Computed values

A two-dimensional crystal of Bi2Se2Te was studied in DFT-LDA, where its calculated band gap equals 1.07 eV.
A two-dimensional crystal of WSeTe (2L, θ = 180°, Te atop Se) was studied in LDA (VWN), where its calculated band gap equals 0.82 eV.
Within GGA-PBE, Ba2Sr2TeSe3 in P4/mmm (1 + 1 superlattice) is found to have a calculated band gap of 1.94 eV.
TaNb2C3 in Cm, #8 was studied in DFT-LDA, where its calculated band gap equals 0.00 eV.
Within WC, wurtzite GaN in P63mc is found to have a calculated band gap of 1.88 eV. Measurements on GaN (P63mc) find a band gap of 3.44 eV (hexagonal, 298 K).
ordered AlSb0.5As0.5 in P-4m2, #115 (superlattice period 3 + 3) was studied in GGA-PBEsol, where its calculated band gap equals 0.80 eV.
HfZrTi2Nb2N6 in P3m1 (1 + 1 superlattice) was studied in LDA (VWN), where its calculated band gap equals 0.00 eV.
2H-copper aluminum oxide was studied in HSE, where its calculated band gap equals 3.56 eV.
Within HSE06@PBE, 1T-hafnium diselenide is found to have a calculated band gap of 1.01 eV. Experimentally, HfSe2 (P-3m1) has a band gap of 1.13 eV.
Within DFT-LDA, a two-dimensional crystal of ordered In0.5Ga0.5S (two stacked monolayers, same orientation, sulfur over hollow sites) is found to have a calculated band gap of 1.29 eV.
Within HSE, Ga3AlP2As2 in Cm, #8 is found to have a calculated band gap of 1.93 eV.
A two-dimensional crystal of LaLuGeI2 (parallel-stacked bilayer, I on top of Lu) was studied in PBE+D3(BJ) (remark: doubtful: the gap is so narrow that the bands may be crossed or inverted), where its calculated band gap equals 0.07 eV.
YTaGe2 in Pmc21, #26 was studied in GGA-PBEsol, where its calculated band gap equals 0.00 eV.
Within optB88-vdW, Ge2TeS3 in C2 is found to have a calculated band gap of 1.55 eV.
Within HSE, a two-dimensional crystal of tungsten disulfide (WS2) (2L, θ = 180°, S atop W) is found to have a calculated band gap of 1.97 eV.
Within GGA-PBEsol, ordered Cd0.5Hg0.5Se in P3m1, #156 (superlattice period 3 + 3) is found to have a calculated band gap of 0.00 eV.